Calculated properties

When S at the O position (SO) in aragonite CCaO$_3$ (space group Pnma) (Wyckoff 4c, x = 0.1, y = 0.25, z = 0.58) is calculated with HSE06, the transition level ε(+2/0) measured from the VBM is 1.14 eV and the transition level ε(+2/0) measured down from the CBM is 5.08 eV.